Within r2SCAN+rVV10, ClF3 adsorbed on bare bixbyite Y2O3(111) (coverage 0.52 per nm², reacted: split into F2Cl (on Y) and F (on Y), 1 Cl-F bond opened) (remark: the gap nearly closes, so it's sensitive to the cell and method) is found to have a shortest bond from adsorbate Cl to surface Y of 2.84 Å and a shortest bond from adsorbate F to surface Y of 2.29 Å.